Computed values

HfTi3Bi2As2 (No. 156) by r2SCAN => E_form -0.69 eV per atom
La2Au4Ge3Bi (No. 115) by r2SCAN => E_form -0.59 eV per atom
Cs3Er2YS6 (No. 12) by r²SCAN+rVV10 => E_form -2.18 eV per atom
K2Ca3F8 (C2/m) by r2SCAN => E_form -3.77 eV per atom